Crystal; Symmetry; Case; Functional; Result
Mg8V5O16; C2/m; -; DFT-r2SCAN; volume 9.9 Å³/atom
Li3Sc5S8; R-3m; -; DFT-r2SCAN; volume 17.6 Å³/atom
CaAgSb; P63/mmc; -; r²SCAN+rVV10; energy of formation -0.78 eV/atom
ordered Sr0.5Ca0.5O2; C2; -; DFT-r2SCAN; "shear modulus 39.2 GPa; Young's modulus 102 GPa"
Nb8Mn; I4/mmm; (321) face; DFT-r2SCAN; surface energy 2.48 J/m2
Ti2Ni-type Hf2Co; -; -; DFT (LDA); volume 16.9 Å³/atom
ZnInAsS; R3m; -; derived from G0W0 from HSE06; widening of HSE06's gap by G0W0 0.43 eV
Fe9Ga; R-3m; -; DFT-r2SCAN; volume 11.8 Å³/atom
Y3FeAl3Si2; P-62m; -; DFT-PBEsol; volume 18.5 Å³/atom
La3Tl; Pm-3m; -; DFT-r2SCAN; energy of formation -0.32 eV/atom
P2-type NaCoO2; -; -; r²SCAN+rVV10; energy of formation -1.62 eV/atom
ScBC; Cmcm; compare: mixture; RPBE; band gap in RPBE 0.00 eV